| Formula | Symmetry | Theory | Remark | Energy of mixing from Pb3ZnSTe3 and Pb3ZnSSe3 in the Amm2 structure [meV/atom] |
|---|---|---|---|---|
| Pb<sub>3</sub>ZnSTeSe<sub>2</sub> | Amm2 | MS1 | doubtful: the cell and its end members may not have kept one structure | 25.37 |
| Pb3ZnSTe2Se | Pm | LDA (VWN) | doubtful: it includes the strain energy of another functional's geometry | 16.29 |